DFT results

* short-circuited TiB2(0001)/Ga0.67Sc0.33N(0001)/TiB2(0001) capacitor with a wurtzite film and B-terminated electrodes, 8 cation monolayers, ordered supercell with zigzag chains of the less abundant cation, AlB2-type TiB2 strained to match the film in-plane, single-domain: RPBE on r²SCAN+rVV10 geometries (remark: the same calculation in HSE06 missed its lab check; the electrode is strained by up to 5.3%; an electrode reconstructed; an interface reacted) electron barrier Φe at the interface with negative bound polarization charge 1.53 eV, electron barrier Φe at the interface with positive bound polarization charge 2.41 eV, hole SBH at the interface on the tail side of the polarization vector 1.63 eV, hole barrier height for polarization directed toward the interface 0.76 eV
* short-circuited MIM structure (insulator: wurtzite AlN(0001), electrodes: TiC(110)), t = 8 cation layers, B1 TiC strain-matched to the film, single-domain state: RPBE on r²SCAN+rVV10 geometries (remark: the same calculation in HSE06 missed its lab check; an electrode reconstructed; an interface reacted) electron barrier Φe at the interface with negative bound polarization charge 2.30 eV, electron barrier Φe at the interface with positive bound polarization charge 1.90 eV, hole SBH at the interface on the tail side of the polarization vector 2.03 eV, hole barrier height for polarization directed toward the interface 2.42 eV
* polar orthorhombic Hf0.5Zr0.5O2(111) thin film (space group Pca2_1) with rhodium (111) top and bottom electrodes shorted together, 6 cation planes thick, ordered alloy, fcc Rh strained to fit the film, abrupt single-domain model, polarization counted from cubic fluorite, with 1/2 O removed and 1/2 F added for each outermost cation at its top interface, polarized away from the top interface: r²SCAN+rVV10 (remark: the same calculation in HSE06 missed its lab check) electron barrier Φe at the interface with negative bound polarization charge 1.75 eV, electron barrier Φe at the interface with positive bound polarization charge 2.18 eV, hole SBH at the interface on the tail side of the polarization vector 2.81 eV, hole barrier height for polarization directed toward the interface 2.38 eV
* shorted FeCAP made of (001)-oriented Pca21 ZrO2 and (111)-oriented, titanium-terminated TiN electrodes, 8 cation planes thick, rock-salt TiN strained to fit the film, abrupt single-domain model, polarization counted from cubic fluorite, with 1/2 N added for each outermost cation at its top interface, polarized toward the top interface: r²SCAN+rVV10 (remark: the same calculation in HSE06 missed its lab check) electron barrier Φe at the interface with negative bound polarization charge 0.92 eV, electron barrier Φe at the interface with positive bound polarization charge 0.51 eV, hole SBH at the interface on the tail side of the polarization vector 3.50 eV, hole barrier height for polarization directed toward the interface 3.91 eV